DFT results

crystal  symmetry  system  method  remark  result
NaWS3  P-1, no. 2  neutral W vacancy defect (VW)  r2SCAN+rVV10  -  net magnetic moment of the vacancy supercell relative to the pristine supercell 0.00 μB
Co2Pt2N  I4/mmm  double counting: fixed, kelvin: 600  r2SCAN+DMFT at 600 K with a fixed double counting  -  spectral weight on magnetic ions normalised to the total at the poorer edge of the DMFT energy gap, assigned 0 if there is no gap or a broad band sets it 0.00 %
Sr5CuO3(O2)3  P2/m, no. 10  (001) face  r2SCAN+U+rVV10  -  surface energy per unit area 0.49 J m-2
Ir10Be3Ga7  P4mm, no. 99  -  r²SCAN  -  net magnetization 0.00 μ_B/atom
TlPdO2  Imma, no. 74  -  PBEsol  -  K_0 101 GPa
MnGa4Al  I4/mcm, no. 140  (211) face  r²SCAN  perhaps lowered by a distortion  surface energy per unit area 0.88 J m-2
La4GeV3O16  C222, no. 21  -  r2SCAN+U  -  formation enthalpy -3.02 eV atom⁻¹
KC2HO2N10·H2O  P2_1/c, no. 14  -  r²SCAN  -  formation enthalpy -0.11 eV atom⁻¹